As measured, ZnS (hexagonal, P63mc) has a density of 4.089 g/cm³ (single crystal, 298 K). As measured, ZnS (zincblende, F-43m) has a cohesive energy of 3.11 eV per atom. According to r2SCAN, ZnS [P6_3/mmc] has a ρ of 4.08 g cm⁻³, an E_compound − E_competing phases of 177 meV atom⁻¹ and a cohesive energy of 3.02 eV per atom.
At the r2SCAN level, the (01-11) surface of ZrCu2P2 [P-3m1] (slab: large) shows a r²SCAN ΔE_ads(H) of 0.65 eV, a CO adsorption energy (r2SCAN) of -0.75 eV and a r²SCAN adsorption energy difference ΔE_H − ΔE_CO of 1.40 eV.
At the r2SCAN level, alpha′-Ag3In [Pm-3m] shows a ρ of 9.92 g cm⁻³, an E_compound − E_competing phases of 13 meV atom⁻¹, a cohesive energy of 2.79 eV per atom and a density of states at the Fermi level of 0.29 per eV per atom.
According to r2SCAN, CsMgBeAl7V2O18 [R3m] has a ρ of 3.56 g cm⁻³ and a cohesive energy of 6.09 eV per atom.